Relaxed structures from a DFT study of interstitial Si at the threading edge (a-type) dislocation in SiC (P63mc)

They can include metastable forms and reference structures, such as a clean host or a free molecule. Learned potentials proposed many of the starting structures, and made any amorphous part.

The defect in the perfect supercell (C240Si241), relaxed in r2SCAN:
481
Lattice="15.3883 -15.992 0 15.3883 15.992 0 0 0 10.0766" pbc="T T T"
Si 13.846 -13.331 -0.001
Si 16.935 -13.318 0
Si 12.311 -10.662 -0.001
Si 7.7 -7.995 0
Si 10.774 -7.996 -0.001
Si 6.163 -5.331 0.002
Si 9.237 -5.33 0
Si 24.587 -5.324 0.003
Si 4.63 -2.667 0.003
Si 7.7 -2.665 0
Si 10.773 -2.665 -0.001
Si 0.024 0.027 0.003
Si 3.088 0.001 0.002
Si 6.161 0.001 0
Si 9.235 0.001 -0.001
Si 27.689 0.007 0.024
Si 13.849 2.665 -0.001
Si 16.927 2.661 -0.001
Si 15.397 5.318 0.002
Si 18.471 5.326 0.001
Si 21.542 5.338 0
Si 24.623 5.333 -0.001
Si 13.892 7.989 0.019
Si 20.015 7.997 0.002
Si 18.473 10.657 0.004
Si 16.961 13.308 0.005
Si 25.946 -2.563 0.077
Si 15.375 10.578 0.081
Si 13.996 13.418 0.093
Si 12.9 10.257 0.3
C 13.85 -13.327 1.888
C 16.931 -13.323 1.888
C 12.312 -10.662 1.888
C 15.388 -10.662 1.887
C 18.467 -10.66 1.886
C 7.7 -7.995 1.889
C 10.775 -7.996 1.888
C 13.849 -7.997 1.887
C 16.924 -7.997 1.886
C 20.002 -7.995 1.883
C 6.167 -5.331 1.89
C 9.238 -5.33 1.889
C 12.311 -5.331 1.887
C 15.384 -5.331 1.886
C 18.457 -5.331 1.884
C 21.529 -5.329 1.88
C 24.606 -5.328 1.881
C 4.625 -2.665 1.891
C 7.699 -2.664 1.889
C 10.773 -2.665 1.888
C 13.846 -2.665 1.887
C 16.92 -2.666 1.886
C 19.992 -2.664 1.883
C 23.063 -2.659 1.879
C 26.127 -2.642 1.908
C 0.007 0.008 1.889
C 3.084 0.004 1.89
C 6.159 0.002 1.889
C 9.234 0.001 1.888
C 12.309 0 1.887
C 15.385 -0.001 1.887
C 18.461 -0.001 1.886
C 21.534 0.005 1.884
C 24.605 0.019 1.884
C 27.696 0.004 1.894
C 4.619 2.668 1.887
C 7.695 2.667 1.887
C 10.771 2.665 1.887
C 13.85 2.664 1.888
C 16.93 2.66 1.888
C 20.003 2.666 1.887
C 23.076 2.675 1.887
C 26.158 2.668 1.887
C 6.156 5.332 1.884
C 9.234 5.332 1.884
C 12.31 5.326 1.888
C 15.4 5.317 1.89
C 18.473 5.326 1.889
C 21.546 5.334 1.888
C 24.623 5.332 1.888
C 7.692 7.996 1.879
C 10.778 8.001 1.88
C 13.867 7.952 1.914
C 16.94 7.99 1.892
C 20.015 7.995 1.891
C 15.448 10.67 1.947
C 18.489 10.659 1.893
C 13.869 13.336 1.922
C 16.942 13.333 1.891
C 12.3 10.673 1.98
Si 15.393 -14.207 2.522
Si 13.85 -11.548 2.519
Si 16.929 -11.546 2.519
Si 9.236 -8.883 2.52
Si 12.311 -8.884 2.519
Si 15.387 -8.885 2.518
Si 18.464 -8.883 2.516
Si 21.542 -8.884 2.513
Si 7.701 -6.219 2.521
Si 10.774 -6.219 2.519
Si 13.847 -6.22 2.518
Si 16.921 -6.22 2.517
Si 19.995 -6.219 2.514
Si 23.066 -6.222 2.507
Si 6.163 -3.555 2.522
Si 9.236 -3.554 2.52
Si 12.31 -3.554 2.519
Si 15.383 -3.554 2.518
Si 18.455 -3.555 2.516
Si 21.526 -3.554 2.514
Si 24.589 -3.559 2.522
Si 1.55 -0.885 2.522
Si 4.623 -0.888 2.521
Si 7.697 -0.888 2.52
Si 10.772 -0.888 2.519
Si 13.847 -0.888 2.518
Si 16.922 -0.889 2.517
Si 19.996 -0.888 2.516
Si 23.068 -0.881 2.516
Si 26.142 -0.856 2.525
Si 29.244 -0.863 2.534
Si 3.083 1.78 2.52
Si 6.158 1.778 2.519
Si 9.234 1.778 2.518
Si 12.311 1.778 2.518
Si 15.388 1.777 2.518
Si 18.465 1.775 2.518
Si 21.539 1.782 2.518
Si 24.612 1.793 2.52
Si 27.697 1.787 2.524
Si 4.618 4.444 2.517
Si 7.696 4.444 2.516
Si 10.774 4.442 2.517
Si 13.853 4.443 2.519
Si 16.934 4.435 2.52
Si 20.007 4.443 2.52
Si 23.081 4.449 2.52
Si 26.16 4.446 2.519
Si 9.235 7.11 2.511
Si 12.321 7.099 2.525
Si 15.403 7.088 2.531
Si 18.477 7.103 2.521
Si 21.549 7.109 2.521
Si 10.755 9.775 2.517
Si 13.895 9.751 2.503
Si 16.964 9.767 2.541
Si 20.02 9.771 2.522
Si 12.297 12.447 2.52
Si 15.431 12.429 2.546
Si 18.48 12.433 2.525
C 15.391 -14.21 4.415
C 13.85 -11.55 4.414
C 16.928 -11.548 4.413
C 9.236 -8.884 4.414
C 12.311 -8.886 4.413
C 15.387 -8.886 4.412
C 18.463 -8.884 4.41
C 21.539 -8.885 4.408
C 7.7 -6.219 4.415
C 10.774 -6.22 4.414
C 13.847 -6.221 4.412
C 16.921 -6.221 4.411
C 19.994 -6.22 4.408
C 23.064 -6.223 4.397
C 6.161 -3.554 4.416
C 9.235 -3.554 4.414
C 12.309 -3.554 4.413
C 15.383 -3.555 4.412
C 18.457 -3.555 4.41
C 21.531 -3.553 4.407
C 24.601 -3.555 4.399
C 1.542 -0.888 4.418
C 4.62 -0.889 4.416
C 7.696 -0.888 4.414
C 10.772 -0.888 4.413
C 13.847 -0.889 4.413
C 16.923 -0.889 4.412
C 20 -0.888 4.41
C 23.076 -0.885 4.41
C 26.152 -0.864 4.399
C 29.239 -0.871 4.41
C 3.079 1.778 4.414
C 6.156 1.777 4.413
C 9.234 1.778 4.413
C 12.311 1.778 4.413
C 15.388 1.777 4.413
C 18.466 1.775 4.413
C 21.542 1.779 4.412
C 24.616 1.788 4.412
C 27.698 1.781 4.416
C 4.616 4.443 4.412
C 7.693 4.442 4.411
C 10.773 4.443 4.412
C 13.852 4.443 4.415
C 16.933 4.438 4.415
C 20.009 4.441 4.414
C 23.083 4.447 4.413
C 26.16 4.444 4.414
C 9.228 7.107 4.405
C 12.311 7.109 4.418
C 15.404 7.1 4.421
C 18.479 7.102 4.414
C 21.55 7.108 4.415
C 10.754 9.769 4.402
C 13.872 9.761 4.414
C 16.949 9.762 4.427
C 20.015 9.772 4.418
C 15.401 12.436 4.422
C 18.473 12.436 4.419
C 12.306 12.451 4.406
Si 13.85 -13.325 5.04
Si 16.931 -13.323 5.037
Si 12.311 -10.661 5.037
Si 15.389 -10.661 5.037
Si 18.467 -10.66 5.035
Si 7.698 -7.995 5.039
Si 10.773 -7.996 5.038
Si 13.849 -7.997 5.037
Si 16.924 -7.997 5.035
Si 20.001 -7.996 5.033
Si 23.078 -7.998 5.03
Si 6.162 -5.331 5.041
Si 9.236 -5.33 5.039
Si 12.31 -5.331 5.037
Si 15.384 -5.331 5.036
Si 18.457 -5.331 5.034
Si 21.531 -5.332 5.03
Si 24.601 -5.338 5.014
Si 4.623 -2.666 5.041
Si 7.698 -2.665 5.039
Si 10.772 -2.665 5.037
Si 13.846 -2.665 5.037
Si 16.92 -2.665 5.035
Si 19.994 -2.665 5.033
Si 23.067 -2.663 5.032
Si 26.137 -2.645 4.995
Si 0.007 0.007 5.039
Si 3.083 0.001 5.04
Si 6.158 0.001 5.038
Si 9.234 0.001 5.037
Si 12.31 0.002 5.037
Si 15.385 0.001 5.037
Si 18.461 0 5.036
Si 21.536 0.003 5.035
Si 24.61 0.013 5.032
Si 27.695 0.005 5.041
Si 4.619 2.666 5.037
Si 7.695 2.666 5.036
Si 10.773 2.667 5.037
Si 13.85 2.667 5.037
Si 16.928 2.664 5.038
Si 20.003 2.666 5.037
Si 23.077 2.674 5.036
Si 26.157 2.67 5.039
Si 6.155 5.331 5.034
Si 9.233 5.331 5.033
Si 12.313 5.332 5.04
Si 15.395 5.327 5.041
Si 18.471 5.328 5.039
Si 21.545 5.334 5.038
Si 24.622 5.333 5.038
Si 10.767 7.993 5.032
Si 13.861 7.992 5.04
Si 16.942 7.986 5.043
Si 20.012 7.995 5.04
Si 12.314 10.639 4.998
Si 15.403 10.647 5.035
Si 18.477 10.657 5.049
Si 13.863 13.34 5.009
Si 16.937 13.324 5.047
C 13.848 -13.333 6.929
C 16.93 -13.322 6.926
C 12.311 -10.664 6.926
C 15.387 -10.664 6.926
C 18.466 -10.66 6.924
C 7.699 -7.995 6.927
C 10.774 -7.997 6.926
C 13.848 -7.998 6.925
C 16.924 -7.998 6.924
C 20 -7.996 6.921
C 23.077 -7.996 6.92
C 6.161 -5.33 6.929
C 9.236 -5.331 6.927
C 12.31 -5.332 6.926
C 15.383 -5.332 6.924
C 18.455 -5.332 6.922
C 21.526 -5.33 6.918
C 24.581 -5.338 6.892
C 4.625 -2.666 6.929
C 7.699 -2.665 6.927
C 10.772 -2.665 6.926
C 13.846 -2.666 6.925
C 16.919 -2.666 6.923
C 19.989 -2.665 6.921
C 23.057 -2.661 6.921
C 26.097 -2.621 6.85
C 0.008 0.011 6.927
C 3.082 0.001 6.929
C 6.158 0.001 6.927
C 9.234 0.001 6.926
C 12.309 0 6.926
C 15.385 0 6.925
C 18.46 0 6.924
C 21.534 0.005 6.923
C 24.604 0.022 6.92
C 27.694 -0.019 6.929
C 4.618 2.667 6.926
C 7.695 2.666 6.925
C 10.772 2.666 6.925
C 13.849 2.665 6.926
C 16.927 2.663 6.926
C 20.003 2.667 6.925
C 23.076 2.676 6.923
C 26.159 2.663 6.928
C 6.154 5.331 6.923
C 9.231 5.329 6.922
C 12.313 5.33 6.928
C 15.394 5.324 6.928
C 18.471 5.328 6.927
C 21.545 5.335 6.926
C 24.623 5.331 6.926
C 10.761 7.988 6.917
C 13.861 7.984 6.926
C 16.941 7.988 6.924
C 20.012 7.996 6.928
C 12.29 10.618 6.878
C 15.4 10.654 6.921
C 18.473 10.661 6.936
C 16.943 13.323 6.936
C 13.894 13.356 6.875
Si 26.105 -4.404 7.446
Si 21.538 -7.107 7.55
Si 23.06 -4.441 7.548
Si 24.585 -1.751 7.527
Si 27.689 -1.85 7.51
Si 9.23 8.887 7.545
Si 12.309 8.865 7.529
Si 13.844 11.571 7.454
Si 15.411 14.226 7.535
Si 12.31 -12.44 7.556
Si 15.388 -12.441 7.556
Si 18.469 -12.435 7.556
Si 10.773 -9.773 7.557
Si 13.849 -9.774 7.556
Si 16.926 -9.774 7.555
Si 20.005 -9.771 7.554
Si 9.236 -7.107 7.558
Si 12.311 -7.108 7.557
Si 15.386 -7.108 7.556
Si 18.461 -7.108 7.554
Si 4.622 -4.443 7.563
Si 7.698 -4.442 7.559
Si 10.773 -4.442 7.558
Si 13.846 -4.442 7.556
Si 16.919 -4.442 7.555
Si 19.99 -4.442 7.552
Si 3.09 -1.778 7.561
Si 6.162 -1.777 7.559
Si 9.235 -1.776 7.558
Si 12.309 -1.776 7.557
Si 15.382 -1.776 7.556
Si 18.454 -1.776 7.554
Si 21.521 -1.772 7.551
Si 1.547 0.896 7.556
Si 4.622 0.89 7.558
Si 7.697 0.89 7.557
Si 10.772 0.89 7.557
Si 13.847 0.89 7.557
Si 16.922 0.888 7.556
Si 19.995 0.892 7.555
Si 23.066 0.906 7.552
Si 26.159 0.881 7.55
Si 29.231 0.877 7.552
Si 6.157 3.555 7.555
Si 9.233 3.554 7.555
Si 12.311 3.555 7.558
Si 15.39 3.551 7.559
Si 18.464 3.554 7.558
Si 21.538 3.562 7.556
Si 24.619 3.555 7.556
Si 7.694 6.22 7.552
Si 10.77 6.216 7.555
Si 13.858 6.213 7.567
Si 16.932 6.214 7.56
Si 20.006 6.221 7.559
Si 23.084 6.221 7.558
Si 15.403 8.874 7.551
Si 18.473 8.882 7.561
Si 21.549 8.885 7.559
Si 16.931 11.541 7.577
Si 12.246 12.223 9.055
C 20.005 -9.771 9.448
C 18.461 -7.108 9.448
C 21.538 -7.104 9.445
C 16.918 -4.442 9.449
C 19.986 -4.44 9.446
C 23.05 -4.434 9.445
C 25.952 -4.282 9.384
C 18.45 -1.775 9.448
C 21.508 -1.765 9.445
C 24.525 -1.692 9.433
C 19.992 0.894 9.449
C 23.052 0.922 9.447
C 6.158 3.557 9.45
C 9.233 3.555 9.45
C 7.697 6.225 9.447
C 10.772 6.219 9.45
C 12.315 8.814 9.41
C 9.235 8.902 9.443
C 15.435 8.851 9.431
C 13.947 11.633 9.435
C 15.443 14.251 9.441
C 12.31 -12.442 9.451
C 15.386 -12.445 9.452
C 18.47 -12.433 9.451
C 10.774 -9.774 9.452
C 13.849 -9.775 9.451
C 16.925 -9.775 9.45
C 9.238 -7.107 9.453
C 12.312 -7.108 9.451
C 15.386 -7.109 9.45
C 4.626 -4.442 9.457
C 7.7 -4.441 9.453
C 10.773 -4.442 9.452
C 13.846 -4.442 9.451
C 3.094 -1.776 9.455
C 6.163 -1.775 9.453
C 9.236 -1.776 9.452
C 12.309 -1.776 9.451
C 15.381 -1.777 9.45
C 27.68 -1.841 9.473
C 1.552 0.901 9.451
C 4.622 0.891 9.452
C 7.697 0.89 9.452
C 10.772 0.889 9.451
C 13.847 0.888 9.451
C 16.922 0.886 9.45
C 26.155 0.877 9.451
C 29.231 0.867 9.453
C 15.393 3.543 9.453
C 12.311 3.553 9.452
C 18.465 3.551 9.452
C 21.535 3.566 9.451
C 24.62 3.553 9.451
C 13.867 6.199 9.457
C 16.938 6.207 9.454
C 20.007 6.222 9.453
C 23.086 6.22 9.453
C 18.483 8.882 9.456
C 21.553 8.885 9.454
C 16.922 11.532 9.471
Si 15.387 -10.663 10.075
Si 18.468 -10.658 10.074
Si 13.849 -7.997 10.075
Si 16.924 -7.997 10.073
Si 20.002 -7.995 10.071
Si 23.081 -7.989 10.068
Si 12.31 -5.33 10.075
Si 15.383 -5.331 10.074
Si 18.454 -5.331 10.072
Si 21.521 -5.328 10.068
Si 13.845 -2.665 10.075
Si 16.916 -2.665 10.073
Si 19.981 -2.664 10.072
Si 23.028 -2.655 10.067
Si 12.309 0.001 10.075
Si 15.383 0 10.075
Si 18.456 0.001 10.074
Si 21.524 0.011 10.073
Si 24.577 0.054 10.075
Si 4.621 2.668 10.075
Si 7.697 2.667 10.074
Si 10.773 2.667 10.075
Si 20 2.669 10.075
Si 23.068 2.686 10.075
Si 26.16 2.668 10.075
Si 6.158 5.335 10.072
Si 9.236 5.332 10.072
Si 12.319 5.333 10.075
Si 10.77 7.998 10.067
Si 16.954 7.981 10.075

The defect in the perfect supercell (C240Si241, charge +1, net moment 1 μB), relaxed in r2SCAN:
481
Lattice="15.3883 -15.992 0 15.3883 15.992 0 0 0 10.0766" pbc="T T T"
Si 15.412 -15.961 0.003
Si 13.847 -13.324 0
Si 16.935 -13.316 0
Si 12.311 -10.659 -0.001
Si 7.698 -7.995 0
Si 10.773 -7.995 -0.001
Si 6.163 -5.332 0.001
Si 9.236 -5.331 0
Si 12.31 -5.331 -0.001
Si 24.593 -5.335 0.01
Si 4.632 -2.665 0.002
Si 7.701 -2.666 0
Si 10.773 -2.666 -0.001
Si 3.09 0.005 0.001
Si 6.161 0.001 0
Si 9.235 -0.001 -0.001
Si 12.31 -0.002 -0.001
Si 15.384 -0.002 -0.001
Si 24.584 0.047 0
Si 27.692 0.024 0.024
Si 4.621 2.669 -0.001
Si 10.772 2.662 -0.001
Si 13.849 2.661 0
Si 16.927 2.66 0
Si 19.999 2.669 -0.001
Si 23.07 2.684 0
Si 26.159 2.672 -0.001
Si 12.314 5.323 0
Si 15.397 5.315 0.002
Si 18.469 5.328 0
Si 21.542 5.337 0
Si 24.622 5.334 -0.001
Si 13.88 7.965 0.009
Si 16.945 7.985 0
Si 20.012 7.996 0.001
Si 15.426 10.614 0.049
Si 18.481 10.657 0.003
Si 16.967 13.322 0.005
Si 25.964 -2.57 0.095
Si 14 13.421 0.108
Si 12.695 10.34 0.236
C 13.85 -13.326 1.888
C 16.931 -13.323 1.888
C 12.311 -10.661 1.888
C 15.389 -10.661 1.887
C 18.467 -10.66 1.887
C 7.697 -7.996 1.889
C 10.773 -7.996 1.888
C 13.849 -7.997 1.887
C 16.925 -7.996 1.886
C 20.003 -7.996 1.885
C 6.162 -5.33 1.889
C 9.236 -5.331 1.888
C 12.31 -5.331 1.888
C 15.385 -5.331 1.887
C 18.46 -5.331 1.885
C 21.535 -5.329 1.882
C 24.613 -5.33 1.886
C 4.624 -2.664 1.89
C 7.698 -2.665 1.889
C 10.773 -2.666 1.888
C 13.847 -2.666 1.887
C 16.921 -2.666 1.887
C 19.995 -2.664 1.885
C 23.067 -2.66 1.883
C 26.134 -2.648 1.919
C 0.007 0.007 1.888
C 3.083 0.003 1.889
C 6.158 0.001 1.888
C 9.234 0 1.888
C 12.31 -0.001 1.888
C 15.386 -0.001 1.887
C 18.462 0 1.887
C 21.536 0.004 1.886
C 24.608 0.014 1.886
C 27.697 0.004 1.894
C 4.619 2.667 1.887
C 7.695 2.665 1.887
C 10.771 2.664 1.888
C 13.849 2.663 1.888
C 16.927 2.662 1.888
C 20.002 2.667 1.888
C 23.077 2.673 1.888
C 26.158 2.668 1.887
C 6.155 5.331 1.886
C 9.232 5.329 1.886
C 12.31 5.326 1.888
C 15.394 5.322 1.889
C 18.468 5.328 1.889
C 21.543 5.334 1.888
C 24.621 5.332 1.888
C 7.692 7.995 1.881
C 10.774 7.995 1.883
C 13.858 7.973 1.9
C 16.934 7.992 1.89
C 20.009 7.996 1.889
C 15.417 10.663 1.918
C 18.479 10.66 1.891
C 13.867 13.336 1.929
C 16.94 13.331 1.89
C 12.307 10.66 1.977
Si 15.394 -14.203 2.522
Si 13.85 -11.544 2.519
Si 16.929 -11.545 2.519
Si 9.235 -8.882 2.52
Si 12.311 -8.882 2.519
Si 15.387 -8.883 2.518
Si 18.464 -8.883 2.518
Si 21.539 -8.886 2.516
Si 7.7 -6.219 2.52
Si 10.774 -6.219 2.519
Si 13.848 -6.219 2.519
Si 16.922 -6.22 2.518
Si 19.995 -6.22 2.516
Si 23.065 -6.226 2.512
Si 6.164 -3.554 2.521
Si 9.236 -3.554 2.52
Si 12.31 -3.554 2.519
Si 15.383 -3.555 2.518
Si 18.456 -3.555 2.518
Si 21.526 -3.554 2.517
Si 24.586 -3.56 2.529
Si 1.55 -0.883 2.523
Si 4.624 -0.887 2.521
Si 7.698 -0.889 2.52
Si 10.772 -0.889 2.519
Si 13.847 -0.89 2.519
Si 16.922 -0.889 2.518
Si 19.996 -0.887 2.518
Si 23.068 -0.881 2.519
Si 26.144 -0.854 2.53
Si 29.246 -0.856 2.537
Si 3.083 1.781 2.52
Si 6.158 1.777 2.519
Si 9.234 1.775 2.519
Si 12.31 1.775 2.519
Si 15.387 1.774 2.519
Si 18.464 1.776 2.519
Si 21.538 1.782 2.519
Si 24.612 1.793 2.521
Si 27.697 1.793 2.524
Si 4.617 4.444 2.518
Si 7.693 4.44 2.518
Si 10.771 4.438 2.519
Si 13.851 4.438 2.52
Si 16.932 4.436 2.52
Si 20.006 4.443 2.52
Si 23.08 4.449 2.52
Si 26.159 4.449 2.52
Si 9.229 7.102 2.516
Si 12.314 7.096 2.524
Si 15.4 7.091 2.526
Si 18.474 7.103 2.521
Si 21.547 7.109 2.521
Si 13.886 9.748 2.531
Si 10.748 9.761 2.528
Si 16.955 9.764 2.532
Si 20.017 9.771 2.522
Si 12.301 12.447 2.529
Si 15.427 12.43 2.543
Si 18.482 12.436 2.524
C 15.391 -14.21 4.414
C 13.85 -11.549 4.414
C 16.928 -11.547 4.413
C 9.234 -8.884 4.414
C 12.311 -8.885 4.413
C 15.387 -8.885 4.413
C 18.464 -8.884 4.412
C 21.54 -8.886 4.41
C 7.698 -6.219 4.415
C 10.773 -6.22 4.414
C 13.848 -6.22 4.413
C 16.923 -6.22 4.412
C 19.997 -6.22 4.41
C 23.067 -6.224 4.402
C 6.16 -3.554 4.415
C 9.235 -3.554 4.414
C 12.31 -3.555 4.413
C 15.385 -3.555 4.413
C 18.459 -3.555 4.411
C 21.533 -3.554 4.41
C 24.603 -3.557 4.405
C 1.541 -0.888 4.417
C 4.619 -0.888 4.415
C 7.696 -0.889 4.414
C 10.772 -0.889 4.414
C 13.848 -0.889 4.413
C 16.924 -0.889 4.413
C 20 -0.888 4.412
C 23.077 -0.886 4.412
C 26.154 -0.867 4.404
C 29.239 -0.871 4.411
C 3.079 1.778 4.414
C 6.156 1.777 4.413
C 9.233 1.776 4.413
C 12.31 1.776 4.414
C 15.388 1.776 4.414
C 18.465 1.776 4.413
C 21.541 1.779 4.413
C 24.617 1.786 4.413
C 27.698 1.784 4.415
C 4.616 4.442 4.412
C 7.692 4.441 4.412
C 10.772 4.441 4.413
C 13.851 4.441 4.415
C 16.931 4.439 4.414
C 20.007 4.442 4.414
C 23.082 4.447 4.413
C 26.159 4.445 4.414
C 9.228 7.104 4.409
C 12.31 7.107 4.417
C 15.397 7.101 4.418
C 18.473 7.104 4.414
C 21.547 7.109 4.414
C 10.754 9.766 4.408
C 13.869 9.762 4.42
C 16.943 9.765 4.42
C 20.012 9.772 4.416
C 12.308 12.446 4.41
C 15.403 12.434 4.417
C 18.473 12.437 4.417
Si 13.851 -13.321 5.039
Si 16.932 -13.32 5.037
Si 12.31 -10.658 5.038
Si 15.389 -10.659 5.037
Si 18.467 -10.659 5.036
Si 7.697 -7.995 5.038
Si 10.773 -7.995 5.038
Si 13.849 -7.995 5.037
Si 16.925 -7.996 5.036
Si 20 -7.997 5.035
Si 6.162 -5.331 5.04
Si 9.236 -5.33 5.038
Si 12.31 -5.331 5.037
Si 15.384 -5.331 5.037
Si 18.458 -5.331 5.035
Si 21.53 -5.332 5.033
Si 24.598 -5.34 5.018
Si 4.626 -2.665 5.039
Si 7.699 -2.665 5.038
Si 10.773 -2.666 5.038
Si 13.847 -2.666 5.037
Si 16.92 -2.666 5.036
Si 19.993 -2.665 5.035
Si 23.065 -2.663 5.035
Si 26.137 -2.646 4.999
Si 0.009 0.011 5.039
Si 3.085 0.003 5.039
Si 6.16 0 5.038
Si 9.235 -0.001 5.038
Si 12.31 -0.001 5.037
Si 15.385 -0.001 5.037
Si 18.46 0 5.037
Si 21.534 0.004 5.036
Si 24.609 0.014 5.035
Si 27.696 0.013 5.035
Si 4.619 2.667 5.037
Si 7.695 2.664 5.037
Si 10.772 2.663 5.037
Si 13.849 2.663 5.038
Si 16.927 2.662 5.038
Si 20.002 2.666 5.037
Si 23.076 2.674 5.037
Si 26.156 2.673 5.039
Si 6.154 5.329 5.036
Si 9.231 5.326 5.035
Si 12.311 5.326 5.039
Si 15.393 5.323 5.04
Si 18.469 5.327 5.039
Si 21.543 5.334 5.038
Si 24.62 5.335 5.038
Si 7.687 7.991 5.033
Si 10.765 7.986 5.035
Si 13.858 7.984 5.041
Si 16.937 7.987 5.041
Si 20.01 7.995 5.039
Si 12.31 10.638 5.003
Si 15.406 10.65 5.034
Si 18.478 10.659 5.043
Si 13.868 13.341 5.005
Si 16.942 13.327 5.043
C 15.397 -15.98 6.928
C 13.849 -13.329 6.928
C 16.931 -13.321 6.926
C 12.31 -10.662 6.926
C 15.388 -10.662 6.926
C 18.466 -10.659 6.925
C 7.696 -7.995 6.927
C 10.773 -7.997 6.926
C 13.848 -7.997 6.926
C 16.925 -7.997 6.925
C 20.001 -7.996 6.923
C 6.16 -5.331 6.928
C 9.235 -5.331 6.927
C 12.31 -5.332 6.926
C 15.384 -5.332 6.925
C 18.458 -5.331 6.924
C 21.53 -5.33 6.922
C 24.585 -5.341 6.899
C 4.625 -2.665 6.927
C 7.698 -2.666 6.927
C 10.772 -2.666 6.926
C 13.847 -2.666 6.926
C 16.92 -2.666 6.925
C 19.992 -2.665 6.923
C 23.06 -2.662 6.924
C 26.102 -2.628 6.861
C 3.083 0.002 6.928
C 6.158 0 6.927
C 9.234 -0.001 6.926
C 12.31 -0.001 6.926
C 15.386 -0.001 6.926
C 18.461 0 6.925
C 21.535 0.004 6.925
C 24.607 0.019 6.923
C 27.696 -0.004 6.924
C 4.618 2.667 6.926
C 7.694 2.664 6.925
C 10.771 2.664 6.926
C 13.849 2.663 6.926
C 16.927 2.663 6.926
C 20.002 2.667 6.926
C 23.076 2.675 6.924
C 26.158 2.665 6.928
C 6.154 5.33 6.924
C 9.23 5.326 6.924
C 12.311 5.327 6.928
C 15.393 5.324 6.927
C 18.468 5.329 6.927
C 21.543 5.335 6.926
C 24.621 5.332 6.926
C 7.689 7.994 6.923
C 10.762 7.983 6.922
C 13.858 7.982 6.928
C 16.934 7.991 6.927
C 20.008 7.997 6.927
C 12.294 10.611 6.88
C 15.401 10.655 6.92
C 18.472 10.661 6.931
C 16.945 13.326 6.932
C 13.9 13.357 6.873
Si 26.112 -4.424 7.441
Si 13.847 11.563 7.445
Si 23.061 -4.441 7.549
Si 24.586 -1.753 7.529
Si 27.696 -1.815 7.481
Si 9.227 8.879 7.547
Si 12.308 8.856 7.527
Si 15.416 14.23 7.532
Si 12.31 -12.436 7.556
Si 15.39 -12.437 7.556
Si 18.47 -12.433 7.556
Si 10.772 -9.771 7.557
Si 13.849 -9.772 7.557
Si 16.927 -9.772 7.556
Si 20.004 -9.772 7.555
Si 9.235 -7.107 7.558
Si 12.31 -7.107 7.557
Si 15.386 -7.107 7.556
Si 18.461 -7.108 7.555
Si 21.537 -7.108 7.552
Si 4.625 -4.442 7.56
Si 7.699 -4.442 7.558
Si 10.773 -4.442 7.558
Si 13.847 -4.443 7.557
Si 16.92 -4.442 7.556
Si 19.992 -4.442 7.553
Si 3.095 -1.775 7.558
Si 6.164 -1.776 7.558
Si 9.236 -1.777 7.558
Si 12.31 -1.778 7.557
Si 15.383 -1.778 7.557
Si 18.454 -1.776 7.555
Si 21.521 -1.772 7.553
Si 1.55 0.9 7.556
Si 4.623 0.891 7.558
Si 7.697 0.888 7.557
Si 10.772 0.887 7.557
Si 13.847 0.886 7.557
Si 16.922 0.887 7.557
Si 19.995 0.892 7.556
Si 23.066 0.905 7.554
Si 26.156 0.889 7.55
Si 29.237 0.887 7.551
Si 9.232 3.549 7.556
Si 12.31 3.549 7.558
Si 15.389 3.547 7.558
Si 6.157 3.554 7.556
Si 18.463 3.553 7.558
Si 21.537 3.561 7.557
Si 24.617 3.558 7.556
Si 7.692 6.216 7.554
Si 10.768 6.208 7.556
Si 13.856 6.205 7.561
Si 16.93 6.213 7.558
Si 20.005 6.22 7.558
Si 23.082 6.221 7.558
Si 15.397 8.875 7.551
Si 18.472 8.882 7.559
Si 21.548 8.885 7.559
Si 16.937 11.547 7.562
Si 12.269 12.314 8.989
C 20.006 -9.771 9.45
C 18.463 -7.108 9.45
C 21.541 -7.105 9.447
C 19.995 -4.44 9.448
C 23.07 -4.436 9.447
C 26.037 -4.336 9.415
C 18.454 -1.776 9.45
C 21.515 -1.768 9.447
C 24.543 -1.713 9.437
C 23.059 0.914 9.448
C 7.697 6.222 9.449
C 12.314 8.807 9.421
C 9.239 8.896 9.445
C 15.404 8.873 9.444
C 15.44 14.245 9.442
C 12.31 -12.441 9.451
C 15.387 -12.443 9.452
C 18.47 -12.434 9.451
C 10.772 -9.774 9.452
C 13.849 -9.774 9.451
C 16.926 -9.774 9.451
C 9.235 -7.108 9.452
C 12.311 -7.108 9.452
C 15.387 -7.109 9.451
C 4.623 -4.441 9.454
C 7.698 -4.442 9.453
C 10.773 -4.442 9.452
C 13.847 -4.443 9.451
C 16.922 -4.443 9.45
C 3.095 -1.774 9.453
C 6.163 -1.776 9.453
C 9.236 -1.777 9.452
C 12.309 -1.777 9.452
C 15.383 -1.777 9.451
C 27.689 -1.824 9.473
C 1.551 0.901 9.451
C 4.622 0.891 9.452
C 7.696 0.889 9.452
C 10.772 0.887 9.452
C 13.847 0.886 9.452
C 16.923 0.886 9.451
C 19.994 0.893 9.45
C 26.157 0.878 9.451
C 29.233 0.871 9.452
C 12.31 3.55 9.452
C 15.391 3.544 9.452
C 6.158 3.556 9.451
C 9.233 3.551 9.451
C 18.463 3.554 9.452
C 21.536 3.563 9.451
C 24.62 3.553 9.451
C 10.77 6.211 9.451
C 13.862 6.197 9.454
C 16.93 6.214 9.453
C 20.005 6.222 9.453
C 23.083 6.219 9.452
C 18.473 8.884 9.454
C 21.548 8.885 9.453
C 16.93 11.546 9.46
C 13.91 11.591 9.46
Si 15.387 -10.66 10.075
Si 18.467 -10.658 10.075
Si 13.849 -7.996 10.075
Si 16.924 -7.996 10.074
Si 20.001 -7.995 10.073
Si 23.078 -7.995 10.071
Si 15.384 -5.331 10.075
Si 18.457 -5.332 10.074
Si 21.528 -5.331 10.071
Si 13.846 -2.666 10.075
Si 16.918 -2.666 10.075
Si 19.983 -2.664 10.074
Si 23.032 -2.658 10.072
Si 18.457 0 10.075
Si 21.526 0.01 10.075
Si 7.695 2.664 10.075
Si 6.156 5.332 10.074
Si 9.231 5.324 10.075
Si 10.759 7.978 10.073
